We ran optB86b-vdW on a neutral Ca-on-Y antisite in CaYAgCu (F-43m) (32-atom cell) and found that its DOS within ~0.4 eV of E_F is 0.711 states/eV per atom.